Q: What does PBEsol ΔSCF on r2SCAN+rVV10 geometries give for an N atom (in C8H24N4Ta; bonded to 2 C and Ta; one of 3 alike) of the adsorbed product of the step O-H* + Ta(NMe2)5 → O-Ta(NMe2)4* + HNMe2 on amorphous HfO2 with 6.7 OH per nm² (coverage 0.84 per nm²) (remark: its lab check passed, but had no case like this; one small patch, and a learned potential made the glass; the product may have lower forms)?
A: The core-level N 1s binding energy (from the vacuum level of the adsorbate-free surface, calibrated to one measured line) is 402.86 eV.